{"formula": "hcp Au(11-20) surface", "case": "4.3 Å film", "xc": "HSE06 hybrid DFT", "theoretical band-gap energy [eV]": 0.0, "lab value": "bulk Au (Fm-3m): band gap = 0 eV (a metal, no gap)"}
{"formula": "CdPbBr2I2", "sg": "C2/m", "case": "freestanding sheet, 1 layer", "xc": "rVV10", "CBM effective mass [m_0]": 0.71}
{"formula": "Pb5SnO8", "sg": "P2/m", "xc": "SevenNet-0 (machine-learned potential)", "polycrystalline transverse sound velocity [km s⁻¹]": 1.436, "Debye temperature from elastic constants [K]": 183.0}
{"formula": "Nb4V2C3", "case": "(10-10) film, about 9 Å thick ({11-20} on the underlying hexagonal axes), with Ta for the outermost Nb", "xc": "DFT (PBEsol)", "density of states within about 0.2 eV of the Fermi energy [states/eV per atom]": 0.642, "DOS spin polarization near EF [%]": 17.85, "maximum site-projected spin moment [μB]": 0.314}
{"formula": "Pt3Ba2", "sg": "C2/c", "case": "neutral V_Pt (site 2 of 2), 30-atom cell", "xc": "HSE06 hybrid DFT", "density of states within about 0.4 eV of the Fermi energy [states/eV per atom]": 0.266}
{"formula": "VMnRuCo", "sg": "F-43m", "case": "(110) surface, 8.2 Å film", "xc": "DFT (PBEsol)", "remark": "doubtful", "density of states within about 0.2 eV of the Fermi energy [states/eV per atom]": 0.977, "DOS spin polarization near EF [%]": 19.88, "maximum site-projected spin moment [μB]": 3.460}
{"formula": "Nb2TaTi3GeSi2", "sg": "Amm2", "xc": "PET-MAD-S 1.6 (machine-learned potential)", "isotropic shear modulus μ (Hill approximation) [GPa]": 87.77, "Hill Young's modulus EH [GPa]": 223.3, "highest phonon frequency at q = 0 for the cell used in the calculation [cm⁻¹]": 415.7, "ΔE_mix vs. P-62m Ti3Nb3GeSi2 and P-62m Ti3Ta3GeSi2 [meV/atom]": 1.081, "polycrystalline Poisson's ratio ν (Hill average)": 0.272, "polycrystalline longitudinal sound velocity [km s⁻¹]": 6.165}
{"formula": "V", "sg": "Im-3m", "xc": "WC", "density of states within about 0.2 eV of the Fermi energy [states/eV per atom]": 1.799, "average Fermi velocity [10⁵ m/s]": 3.948}
{"formula": "HgCdTe2", "sg": "P3m1", "xc": "DFT (PBEsol)", "formation energy from the elements [eV/atom]": -0.3}
{"formula": "AgRaSF(1 0 0) surface", "sg": "P4/nmm", "case": "6.4 Å film", "xc": "r2SCAN meta-GGA", "E_vac − E_VBM [eV]": 3.8}
{"formula": "MoWTa2C4", "sg": "P3m1", "xc": "DFT (PBEsol)", "C33 [GPa]": 861.0, "C44 [GPa]": 176.4, "polycrystalline Poisson's ratio ν (Hill average)": 0.250, "polycrystalline longitudinal sound velocity [km s⁻¹]": 6.840, "polycrystalline transverse sound velocity [km s⁻¹]": 3.948, "Debye temperature from elastic constants [K]": 591.5}
{"formula": "Cu3Pt2", "sg": "P42/m", "case": "Au_Pt, 1 in 12", "xc": "r²SCAN+SOC", "density of states within about 0.4 eV of the Fermi energy [states/eV per atom]": 0.531}
{"formula": "Ge3Si3N8", "sg": "P-6", "case": "Bi_Si, 1 in 6", "xc": "r2SCAN meta-GGA", "lattice constant a [angstrom]": 7.991, "cell parameter along the c axis [angstrom]": 3.068, "doped-site bond distance d_avg, averaged over the 4 nearest neighbours [angstrom]": 2.124, "relative change in volume per atom [%]": 6.066}
{"formula": "Sr2MnFeO6", "sg": "P4/mmm", "case": "neutral B interstitial, 40-atom cell", "xc": "r2SCAN meta-GGA", "largest atomic shift in the host crystal [angstrom]": 0.684}
{"formula": "Hf3ZrPd2", "sg": "P4mm", "case": "neutral Zr-on-Hf antisite (next to 5 Hf, 4 Pd and 4 Zr), 24-atom cell", "xc": "DFT (PBEsol)", "density of states within about 0.4 eV of the Fermi energy [states/eV per atom]": 0.665}
{"formula": "InAlAsSb", "sg": "P3m1", "xc": "r2SCAN meta-GGA", "bulk elastic modulus [GPa]": 57}
{"formula": "Co2IrSc4", "sg": "R-3m", "case": "Al_Co, 1 in 8", "xc": "DFT-LDA", "density of states within about 0.4 eV of the Fermi energy [states/eV per atom]": 0.616}
{"formula": "Al2ZnSe2S2", "sg": "P-42m", "xc": "MS1", "formation energy from the elements [eV/atom]": -1.0}
{"formula": "CuNi8Co4", "sg": "C2/m", "xc": "DFT (PBEsol)", "volume per atom [Å^3/atom]": 10}
{"formula": "Co4Ir3(11-20) surface", "sg": "R-3m", "case": "6.6 Å film", "xc": "DFT (PBEsol)", "maximum site-projected spin moment [μB]": 1.889}
{"formula": "Sc6Zr2Ag", "sg": "P-62m", "xc": "PET-OMat-S (machine-learned potential)", "bulk elastic modulus [GPa]": 64}
{"formula": "MoNb2ZrS8", "sg": "P3m1", "case": "neutral Mo_Nb (site 2 of 2), 36-atom cell", "xc": "r2SCAN meta-GGA", "density of states within about 0.4 eV of the Fermi energy [states/eV per atom]": 0.331, "DOS spin polarization near EF [%]": -17.57, "maximum site-projected spin moment [μB]": 0.522}
{"formula": "NbZr4N5", "sg": "R-3m", "case": "neutral C_i, 30-atom cell, from the pure elements", "xc": "mBEEF", "remark": "doubtful: it includes the strain energy of another functional's geometry", "ΔEf [eV]": 3.7}
{"formula": "W(1 1 0) surface", "sg": "Pm-3n", "case": "15.1 Å film", "xc": "MACE-MPA-0 (machine-learned potential)", "surface energy σ [J m-2]": 3.4, "lab value": "W (Im-3m): mean surface energy = 2.9 J/m² (crystal-vapor)"}
{"formula": "Cu4Sr2GeP3", "sg": "P-4m2", "xc": "DFT-LDA", "density of states within about 0.4 eV of the Fermi energy [states/eV per atom]": 0.299}
{"formula": "Pd2Sc3Ge4", "sg": "C2/m", "case": "Al_Ge (9-fold site), 1 in 12", "xc": "r²SCAN-L", "density of states within about 0.4 eV of the Fermi energy [states/eV per atom]": 0.449}
{"formula": "AlInCr4C2(11-20) surface", "sg": "P-6m2", "case": "4.3 Å film", "xc": "DFT (PBEsol)", "density of states within about 0.2 eV of the Fermi energy [states/eV per atom]": 0.642, "DOS spin polarization near EF [%]": 27.37, "maximum site-projected spin moment [μB]": 1.266}
{"formula": "Cu3Ni6Ru5Co", "sg": "P31m", "xc": "PET-OMat-S (machine-learned potential)", "polycrystalline transverse sound velocity [km s⁻¹]": 3.100, "Debye temperature from elastic constants [K]": 448.7}
{"formula": "Al2AgMn(1 1 0) surface", "sg": "P4/mmm", "case": "3.9 Å film", "xc": "DFT (PBEsol)", "total magnetic moment per atom [μB per atom]": 0.8}
{"formula": "Bi2Se3O10", "sg": "C2/c", "case": "As_O (site 4 of 5), 1 in 20", "xc": "N12", "remark": "doubtful: it includes the strain energy of another functional's geometry", "substitution energy E_sub [eV]": 3.8}
{"formula": "InAl3PAs3", "sg": "P3m1", "case": "(11-20) surface, 10.1 Å film", "xc": "DFT (PBEsol)", "E_vac − E_VBM [eV]": 5.3}
{"formula": "NbTlBa2O6", "sg": "R-3", "case": "Rb_Ba, 1 in 8", "xc": "HSE06 hybrid DFT", "theoretical largest eigenvalue gap in the neighborhood of the Fermi level [eV]": 3.273, "theoretical highest occupied to lowest unoccupied eigenvalue gap [eV]": 0.000, "maximum site-projected spin moment [μB]": 0.084}